Calculated properties

At the HSE06+D3(BJ) level, HfPt3S3Se5 [Pm] shows a computed VBM–CBM gap of 0.8 eV.

According to DFT (r2SCAN), MgSiO3 [#161] has a conduction-band effective mass of 0.44 m_e.

At the optPBE-vdW level, Hf2TaIr [#123] shows an electronic DOS in a window of about ±0.2 eV centered on the Fermi energy of 0.893 states/eV per atom and a Fermi-surface average of vF of 3.792 10⁵ m/s.

According to SevenNet-l3i5 (machine-learned potential), Y3Ru2In [#123] (+1% biaxial strain in the (110) plane) has a frequency of the lowest Γ-point optical mode (negative values denote imaginary frequencies) of 44.49 cm^-1.